intermetallic Au2CuSn3 (space group P-3m1, No. 164), (10-10) face, t_film = 11.1 Å; PBEsol; work function: 4.4 eV
Y2O3 (space group R-3c), (0001) surface, 5.0 Å film; PBEsol; computed band gap: 2.2 eV; vs experiment: bulk Y2O3 (Ia-3): band gap = 5.6 eV (approximate)
InGaSe2 (space group P3m1), sheet, 3 layers; PET-OMat-S+D3(BJ) (machine-learned potential); cleavage energy: 0.3 J/m2
GaAlAsP (space group P3m1, No. 156); LDA; highest zone-centre vibration of the computed cell: 424.7 cm⁻¹
Si2GeC (space group P-4m2, No. 115); PW91; density of states within about 0.4 eV of the Fermi level: 0.173 states/eV per atom
InGa2AlO6 (space group R3); PBEsol+D3(BJ) (remark: doubtful: it includes the strain energy of another functional's geometry); energy of formation: -2.2 eV/atom
SrH2 (strontium hydride) (space group Fm-3m, No. 225), (311) face, t_film = 10.6 Å; r2SCAN (remark: doubtful: it includes the strain energy of another functional's geometry); surface energy: 0.8 J/m2
vacancy-ordered double perovskite rubidium hexachloropalladate, (111) face, t_film = 5.7 Å; r2SCAN; electron affinity: 5.3 eV
WVS2Se2 (space group P3m1, No. 156); rev-vdW-DF2; energy of formation: -0.8 eV/atom
YSc4N5 (yttrium scandium nitride) (space group C2/m, No. 12), (100) face, t_film = 9.4 Å; PBE; surface energy: 2.8 J/m2
ordered Si0.5Ge0.5 (space group Pmm2, No. 25), (010) face, H-terminated 13.9 Å slab; HSE06@PBE; electron affinity: 3.3 eV
Cd2Zn3S3Se2 (space group Cm), As substituting for S (next to 4 Zn), 1 in 9; LDA; computed widest gap near the Fermi level: 0.679 eV; computed gap between filled and empty levels: 0.000 eV